Computed values

r²SCAN-D4//ωB97X-D3(BJ) gives the gas-phase dissociation AgI → Ag + I (remark: not checked against measurements; includes a large, rough spin-orbit shift) a bond dissociation energy D_0 of 2.42 eV.
DFT (PBEsol) predicts that a 6-atom Mo cluster on hydroxylated monoclinic HfO2(-111), with 2.3 terminal OH and 2.3 bridging OH per nm² (most favorable adsorption geometry found, cluster unreacted with the surface) (remark: the same calculation in r2SCAN+rVV10 missed its lab check; rests on an intact structure that is metastable against reacting with the surface; a cluster reacted with the surface in this method; the flat form isn't level) has an average adatom–adatom binding energy per atom of the cluster, isolated-adatom reference (positive = attractive) of 2.70 eV, an E_detach (one atom to an isolated adatom) of 3.88 eV, a ΔE per atom relative to bulk metal of 2.43 eV, a cluster binding energy per atom with respect to atoms in vacuum (> 0 if bound) of 4.69 eV, an energy to split into supported clusters of 4 and 2 atoms of 3.86 eV and an energy to split into supported clusters of 3 and 3 atoms of 4.70 eV.
rev-vdW-DF2 gives the sublimation of crystalline Al2(NiPr2)2H4 as intact molecules (molecular crystal, sp. gr. C2/c, Z(primitive) = 2) (remark: this method missed its lab check on differences between like compounds; probably too high, as the crystal has no thermal expansion or disorder; a very soft mode may overstate the entropy and pressure) a ΔS_subl (T = 298 K, P = 1 bar) of 218 J/(mol K).
ωB97X-D3(BJ) gives gaseous HfO(OH)2 (name: dihydroxooxohafnium) a shortest central atom–ligand distance d(Hf–O) of 1.767 angstrom, a max. central atom-ligand distance d(Hf-O) of 1.971 angstrom, a smallest angle subtended at hafnium by two bonded oxygen atoms of 115 ° and a largest oxygen–hafnium–oxygen bond angle of 118 °.
a collision-limit estimate on PBE0-D3(BJ) predicts that the gas-phase reaction BCl2(NC4H8) → BCl2 + NC4H8 (NC4H8: pyrrolidino) (remark: not checked against measurements) has a log10 k∞ (s⁻¹), upper bound, 200 °C of -36.0, a log10 k∞ (s⁻¹), upper bound, 300 °C of -26.2 and a log10 k∞ (s⁻¹), upper bound, 400 °C of -19.4.
ωB97M-V//ωB97X-D3(BJ) gives the reactant complex (RC) for C6H5NH2 + Si(NH2)(OSiH3)3 → NH3 + Si(OSiH3)3(NHC6H5) in the gas phase (singlet; second reactant: a molecular model of an amino group on oxide; surface modeled: silicon oxynitride) (remark: not checked against measurements) an enthalpy change from the free reactants at 298 K of -29.7 kJ mol⁻¹.
DD-PBE0 on HSE06 geometries gives Ga on Si's site next to a vacancy of Si in diamond cubic Si (space group Fd-3m) (charge 0, spin 1/2, about Cs symmetry, nucleus: Si with 3 Si at 2.37 to 2.44 Å, 3.73 Å from the atom with the most spin, mean of 2 alike) (remark: the isotropic part lacks core polarization) a Fermi-contact hyperfine coupling a for silicon-29 of -59.4 MHz and a ²⁹Si anisotropic HFCC A_aniso (A∥ = A_iso + 2A_aniso) of -4.18 MHz.
rev-vdW-DF2//r²SCAN+rVV10 gives the reaction [C11H19O2]* + MoO2Cl2 → Cl* + [C11H19O2]MoO2Cl at a full inhibitor layer of 2,2,6,6-tetramethyl-3,5-heptanedione (enol) (bound by Hthd + NH2* → C11H19O2* + NH3; 1.7 per nm²) on amorphous Si3N4 with 4.3 NH2 and 4.3 NH per 100 Å² of surface (lateral cell area: 1.16 nm²) (remark: not checked against measurements; from a constrained structure, not a true saddle; its edge-sharing tetrahedra may be unusually reactive; one patch of a glass that a learned potential made; the slab has a lower form) an apparent activation energy relative to the separated reactants of 2.98 eV and a transition-state energy relative to the adsorbed state of 3.34 eV.
r²SCAN-D4//ωB97X-D3(BJ) gives gaseous BMe2(NH2) (name: aminodimethylborane) (remark: not checked against measurements) an adiabatic ionization energy (AIE) of 9.32 eV.
DFT (r2SCAN) gives an O atom (neighbours In at 2.08 Å (which has 6 O), In at 2.18 Å (6 O), In at 2.26 Å (6 O), In at 2.63 Å (5 O); 2.6 Å from the defect) at an O vacancy (charge 0; the missing O was bonded to 2 In and 1 Zn; nearest metals In at 1.7 Å, In at 1.9 Å, Zn at 2.1 Å, In at 3.4 Å and In at 3.5 Å) in In-Ga-Zn oxide (amorphous, 10:1:1 metal atomic ratio) (remark: such values missed their lab check; a learned potential made the glass; it may ionize in a larger cell) an oxygen-17 quadrupolar coupling C_Q of 1.10 MHz and an EFG asymmetry parameter η of 0.34.
ωB97X-D3(BJ) gives gaseous RhClBr⁻ (triplet, anion of: bromochlororhodium) a d(Rh–Cl) of 2.320 angstrom, a d(Rh–Br) of 2.441 angstrom and an angle Br-Rh-Cl of 180 °.
DFT (r2SCAN) gives a Ga atom (neighbours O at 1.87, 1.89, 1.91 and 1.94 Å; nearest metal Zn at 3.16 Å; 1.93 Å from the defect) at an O vacancy (charge +1; the missing O was bonded to 2 Ga and 2 Zn; nearest metals Ga at 1.8 Å, Ga at 1.9 Å, Zn at 2.5 Å, Zn at 2.7 Å and Zn at 3.3 Å) in In-Ga-Zn oxide (amorphous, 1:1:4 metal atomic ratio) (remark: a learned potential made the glass; it may ionize in a larger cell; this form is never the stable one in HSE06) a site-projected s spin magnetisation (PAW sphere) of 0.008 electrons, a p-electron spin moment of the atom within its PAW sphere of 0.007 electrons and a d spin density integrated over the atom's PAW sphere of 0.004 electrons.
RPBE predicts that a 6-atom Ir cluster on bare WC(0001), ending in W (unreacted with the surface) (remark: the same calculation in r2SCAN+rVV10 missed its lab check; a larger cell may hold a lower, longer shape) has an energy of the heaped or upright form less the flat-lying form of 2.34 eV.
r²SCAN + Boltzmann transport with a constant mean free path gives Cu4KS3 (space group P4/mmm) (structure optimized with r2SCAN) (remark: this method missed its lab check; so anisotropic that a polycrystal's value can lie far from the mean) an ordinary low-field Hall coefficient RH for B ∥ a at 295 K (negative for electrons) of 11.8 ×10⁻¹⁰ m³/C, a RH (ordinary, B → 0, B ∥ c, T = 295 K, negative if electron-like) of 6.57 ×10⁻¹⁰ m³/C and a directional mean of the ordinary Hall coefficient for ωcτ ≪ 1 at 295 K (RH < 0 for electrons) of 10.1 ×10⁻¹⁰ m³/C.
DD-r²SCAN gives the (C_O + H_i) complex in bixbyite In2O3 (space group Ia-3) (ground-state configuration in each charge state) (remark: not checked against measurements) a transition level (+/-) above Ev of 2.89 eV, a d(ET − EV)/dp, +1/-1 level of -2 meV/GPa and a pressure dependence of the (+1/-1) level depth below EC, d(EC − ET)/dP of 37 meV/GPa.
hybrid DFT (HSE06) predicts that a Ga atom (bonded to 1 H at 1.53 Å and 3 N at 1.97 to 1.99 Å; 0.7 Å into the Al0.25Ga0.75N from the interface at the metal face (0001) of Al0.25Ga0.75N) in a stack of SiO2/Al0.25Ga0.75N system (polar Al0.25Ga0.75N orientations) (remark: one small model of the interface) has a ground-state intrinsic atomic orbital charge q_IAO of Ga of 0.67 e.
transition-state theory on optB88-vdW//r²SCAN+rVV10 predicts that the reaction Hf(NMe2)4 → Hf(NMe2)3* + NMe2* (Hf(NMe2)4 = tetrakis(dimethylamido)hafnium) at a full inhibitor layer of pivalic acid (bound by tBuCOOH → C5H9O2* + ½ H2; 3.8 per nm²) on bare Ru(0001) surface (surface cell area 1.57 nm², p = 10 Pa) (remark: not checked against measurements; from a constrained structure, not a true saddle; with estimated vibrations) has a log10 k_fwd (k_fwd in s⁻¹, adsorbed reactant) at 250 °C of -41.1.
ωB97M-V with measured sublimation enthalpies gives the reaction Rh(acac)(cod)(g) + 3/4 CH3CH2OH(g) → Rh(s) + 7/4 CH2CO(g) + 5 C2H4(g) + CO(g) (acac: acetylacetonate, cod: 1,5-cyclooctadiene) (remark: this method missed its lab check) a ΔH_rxn(298 K) of 5.03 eV.
optB88-vdW//r²SCAN+rVV10 predicts that the reaction C2H5O* + H2 → EtOH + H* at a full inhibitor layer of ethanol (bound by EtOH + OH* → C2H5O* + H2O; 3.4 per nm²) on amorphous SiO2 with 4.1×10¹⁴ OH/cm² (lateral cell area: 1.45 nm²) (remark: r2SCAN+rVV10 missed its lab check on layers' densities and losses; one patch of a glass that a learned potential made; the saddle covers only part of the step; the slab has a lower form) has a transition-state energy relative to the adsorbed state of 2.31 eV and an apparent activation energy relative to the separated reactants of 2.14 eV.
DFT (PBEsol) gives SrHfO3 perovskite (2 Ga_Hf + 1 O vacancy per 8 f.u.) (lowest arrangement found, stress-free, space group Amm2, pseudocubic axes a ≤ b ≤ c, single domain at 0 K and fixed strain) (remark: the same calculation in r2SCAN+rVV10 missed its lab check; the cell is polar, so this may be a frozen ferroelectric's response; its symmetry isn't settled) a mean static relative permittivity of 31.1, a static dielectric constant ε0 in the a direction of 31.2, a static εr along b of 31.2 and a static k value in the c direction of 30.9.
PBEsol + Landauer transport predicts that the Σ3 (77-5)/(-1 -1 11)[1-10] asymmetric tilt grain boundary in rock-salt TiN (remark: the same calculation in r2SCAN missed its lab check on pure metals' clean boundaries) has an area-specific resistance of 1.94 fΩ m², a mean probability of electron backscattering into the (77-5) grain for incidence from that grain of 72.3 %, a mean probability of electron backscattering into the (-1 -1 11) grain for incidence from that grain of 68.2 % and a Landauer conductance per unit area of 0.3630 ×10¹⁵ S/m².
HSE06//r²SCAN+rVV10 gives the removal of one surface atom as GeBr(g) on HBr-covered Ge(100), 1.6 molecules/nm² adsorbed on the clean p(2×2) buckled-dimer reconstruction (lateral cell area of 1.28 nm²) (remark: not checked against measurements; an upper bound) a ΔE_removal at the most favorable site found, with any ligands drawn from the surface of 4.44 eV.
hybrid DFT (HSE06) predicts that the C_i defect in zinc-blende SiGe (an ordered alloy, charge +1, spin 1/2, about C2v symmetry, nucleus: Si with 4 Ge at 2.39 to 2.40 Å, 9.17 Å from the atom with the most spin, mean of 4 alike) (remark: sensitive to the k-mesh; the isotropic part lacks core polarization) has a ²⁹Si principal hyperfine coupling constant (smallest in magnitude) of -3.90 MHz, a middle principal silicon-29 HFC value by magnitude of -4.09 MHz and a ²⁹Si HF tensor principal value Aii (largest in magnitude) of -5.06 MHz.
transition-state theory on r²SCAN+rVV10 gives the reaction Si-CH3 + H2 → Si-H + CH4 of one molecule with one Si-CH3 bond in organosilicate glass (SiCOH) with one methyl group to three Si (modelled as Si30C10O55H30) (at one 1.83 Å bond picked as typical, with the attacked Si bonded to 3 O and 1 C, and the leaving C to 3 H and 1 Si at angles of 109°, 111° and 113° to the bond) (remark: not checked against measurements; the glass is a bond-switching model; other bonds change too; may be several orders of magnitude too high; no tunnelling or back reaction) an intrinsic rate constant at 25 °C with the molecule in place at the bond (log10 of the value in s⁻¹) of -40.1 and a log10 of the reaction rate per bond in s⁻¹ at 25 °C, in equilibrium with the gas at 1 bar of -44.2.